We ran vdW-DF2 on a neutral S-on-Cu antisite in CuSn2S4 (space group Fd-3m) (28-atom cell, from the pure elements) (remark: doubtful: it includes the strain energy of another functional's geometry) and found that its formation enthalpy is 2.54 eV.
We ran MACE-MPA-0 (machine-learned potential) on Zn incorporated on the Mg sublattice (ZnMg) in tetragonal ordered Mg0.5Cd0.5S (space group P-4m2) (substituted fraction x = 1/8) and found that its substitution energy E_sub is 1.30 eV.
We ran HSE06 on Bi incorporated on the Mo sublattice (BiMo) in gamma-molybdenum monocarbide (substituted fraction x = 1/18) and found that its substitution energy E_sub is 7.97 eV.
When trigonal potassium magnesium cobalt hydride (K2MgCoH6) (space group P-3m1) is calculated with PET-OMat-S (machine-learned potential), the bulk modulus B0 is 18 GPa.
We ran r2SCAN on As incorporated on the P sublattice (AsP) in orthorhombic EuLiPSe4 (space group Ama2) (with 16.7% arsenic) and found that its electronic density of states near the Fermi level (within about 0.4 eV) is 1.192 states/eV per atom, its spin polarization near EF is 96.25 %, its total spin moment per cell is 41.79 Bohr magnetons and its max. atomic spin moment ms is 6.874 Bohr magnetons.
When orthorhombic Mg-V-Rh compound Mg5VRh6 (space group Cmmm) is calculated with PBEsol, the theoretical E_gap is 0.00 eV.
We ran r2SCAN on tetragonal Mg-Pt-Ga compound MgPt6Ga (space group P4/mmm) and found that its lattice parameter a is 3.922 angstrom and its lattice parameter c is 7.821 angstrom.
We ran LDA on W incorporated on the Ta sublattice (WTa) in cubic magnesium aluminum tantalum oxide (Mg4AlTaO8) (space group F-43m) (substituted fraction x = 1/4) and found that its theoretical maximum gap around the Fermi energy is 3.289 eV and its theoretical gap between the highest occupied and lowest unoccupied levels is 0.000 eV.
We ran r2SCAN on tetragonal Y-Sc-Al compound YSc2Al(110) (space group P4mm) (film thickness 4.7 Å) and found that its electronic density of states near the Fermi level (within about 0.2 eV) is 1.516 states/eV per atom.
We ran r2SCAN on a 2D slab of ClHf3Se9TiZr (middle dopant–dopant configuration) (remark: doubtful: it includes the strain energy of another functional's geometry) and found that its pair binding energy (negative = bound) is 0.319 eV.
We ran PBEsol on Zn incorporated on the Cu sublattice (ZnCu) in triclinic copper niobium oxide (CuNbO3) (space group P-1) (substituted fraction x = 1/6) and found that its total spin moment per cell is 1 Bohr magnetons and its max. atomic spin moment ms is 0.197 Bohr magnetons.
When Mg incorporated on the Ca sublattice (MgCa) in tetragonal strontium calcium niobium oxide (SrCaNb2O6) (space group I-42m) (substituted fraction x = 1/4) is calculated with SG4 (remark: doubtful: it includes the strain energy of another functional's geometry), the substitution energy E_sub is 2.29 eV.